Simulation summary

compound	system	theory	remark	result
low-density a-InGaZnO4 model with ρ = 4.75 g·cm⁻³	O atom (bonded to 3 In and 1 Zn; 3.64 Å from the defect) at interstitial H (charge -1; as a hydroxyl; nearest metals Zn at 2.3 Å, In at 2.6 Å, In at 2.7 Å, In at 2.8 Å and Ga at 2.9 Å)	HSE06 on r2SCAN geometries	such values missed their lab check; a learned potential made the glass; metals trap two of the electrons, and in HSE06 such forms are almost never as stable as charge +1; includes a lasting rearrangement of the glass; the sign means little, as η is near 1	¹⁷O quadrupole coupling C_Q (eQV_zz/h) 1.90 MHz
amorphous multicomponent oxide with In, Ga and Zn cations in a mole ratio of 3:1:2	O atom (bonded to 1 In and 2 Ga; 2.77 Å from the defect) at an O vacancy holding two H (charge +2; as one H on metal and a hydroxyl; the missing O was bonded to 2 In, 1 Ga and 1 Zn; nearest metals In at 2.0 Å, In at 2.2 Å, Ga at 2.2 Å, Zn at 2.9 Å and Ga at 3.4 Å)	LAK on r2SCAN geometries	such values missed their lab check; a learned potential made the glass	¹⁷O quadrupole coupling C_Q (eQV_zz/h) 5.03 MHz
amorphous In-Zn oxide (In:Zn = 5:1)	O atom (bonded to 3 In; 3.32 Å from the defect) at interstitial H (charge -1; as a hydroxyl; nearest metals In at 2.7 Å, In at 2.8 Å, In at 2.8 Å, In at 2.8 Å and In at 2.9 Å)	LAK on r2SCAN geometries	such values missed their lab check; a learned potential made the glass; metals trap two of the electrons, and in HSE06 such forms are almost never as stable as charge +1; includes a lasting rearrangement of the glass	¹⁷O quadrupole coupling C_Q (eQV_zz/h) 4.56 MHz
amorphous multicomponent oxide with In, Ga and Zn cations in a mole ratio of 2:1:1	O atom (bonded to 2 Ga and 2 Zn at 1.89 to 2.05 Å), pristine structure from quench run 4	r2SCAN	such values missed their lab check; a learned potential made the glass; the sign means little, as η is near 1	¹⁷O quadrupole coupling C_Q (eQV_zz/h) -2.77 MHz; asymmetry parameter of the nuclear quadrupole interaction 0.97
amorphous multicomponent oxide with In, Ga and Zn cations in a mole ratio of 1:3:6	O atom (bonded to 2 In and 2 Zn; 3.80 Å from the defect) at an O vacancy (charge +2; the missing O was bonded to 1 In and 3 Zn; nearest metals Zn at 2.2 Å, In at 2.4 Å, Zn at 2.8 Å, Ga at 3.0 Å and Zn at 3.0 Å)	r2SCAN	such values missed their lab check; a learned potential made the glass	¹⁷O quadrupole coupling C_Q (eQV_zz/h) 2.46 MHz; asymmetry parameter of the nuclear quadrupole interaction 0.83
amorphous indium gallium oxide with an atomic In:Ga ratio of 1:5	O atom (bonded to 1 In and 2 Ga at 1.88 to 2.13 Å) (the lower in coupling of 2 such), pristine structure from quench run 2	r2SCAN with semicore states	such values missed their lab check; a learned potential made the glass	¹⁷O quadrupole coupling C_Q (eQV_zz/h) 5.27 MHz
amorphous multicomponent oxide with In, Ga and Zn cations in a mole ratio of 5:1:3	O atom (bonded to 3 In at 2.04 to 2.09 Å), pristine structure from quench run 3	LAK on r2SCAN geometries	such values missed their lab check; a learned potential made the glass	¹⁷O quadrupole coupling C_Q (eQV_zz/h) 4.06 MHz
amorphous In2O3 (a-In2O3)	O atom (bonded to 4 In; 2.70 Å from the defect) at interstitial H (charge +1; as a hydroxyl; nearest metals In at 2.7 Å, In at 2.7 Å, In at 2.8 Å, In at 3.1 Å and In at 3.3 Å)	HSE06 on r2SCAN geometries	such values missed their lab check; a learned potential made the glass; includes a lasting rearrangement of the glass	¹⁷O quadrupole coupling C_Q (eQV_zz/h) 2.09 MHz
amorphous multicomponent oxide with In, Ga and Zn cations in a mole ratio of 2:1:3	O atom (bonded to 1 In, 1 Ga and 2 Zn at 1.85 to 2.38 Å), pristine structure from quench run 2	r2SCAN	such values missed their lab check; a learned potential made the glass; the sign means little, as η is near 1	¹⁷O quadrupole coupling C_Q (eQV_zz/h) 3.34 MHz; asymmetry parameter of the nuclear quadrupole interaction 0.98
amorphous multicomponent oxide with In, Ga and Zn cations in a mole ratio of 4:2:3	O atom (bonded to 1 Ga and 2 Zn; 2.92 Å from the defect) at interstitial H (charge -1; as a hydroxyl; nearest metals Zn at 2.5 Å, Zn at 2.5 Å, In at 2.6 Å, In at 2.9 Å and In at 3.0 Å)	HSE06 on r2SCAN geometries	such values missed their lab check; a learned potential made the glass; it may ionize in a larger cell; metals trap two of the electrons, and in HSE06 such forms are almost never as stable as charge +1	¹⁷O quadrupole coupling C_Q (eQV_zz/h) 4.81 MHz
amorphous In-Ga-Zn oxide (In:Ga:Zn = 1:2:1)	O atom (bonded to 3 In and 1 Ga; 2.59 Å from the defect) at an O vacancy holding one H (charge -1; as H on metal; the missing O was bonded to 1 In, 2 Ga and 1 Zn; nearest metals Ga at 1.8 Å, In at 2.0 Å, In at 2.2 Å, Zn at 2.5 Å and In at 3.2 Å)	LAK on r2SCAN geometries	such values missed their lab check; a learned potential made the glass; the structure isn't a minimum in HSE06; metals trap two of the electrons, and in HSE06 such forms are almost never as stable as charge +1	¹⁷O quadrupole coupling C_Q (eQV_zz/h) 1.64 MHz
amorphous multicomponent oxide with In, Ga and Zn cations in a mole ratio of 3:1:1	O atom (bonded to 2 In and 1 Ga at 1.87 to 2.17 Å), pristine structure from quench run 3	r2SCAN	such values missed their lab check; a learned potential made the glass	¹⁷O quadrupole coupling C_Q (eQV_zz/h) 4.87 MHz; asymmetry parameter of the nuclear quadrupole interaction 0.39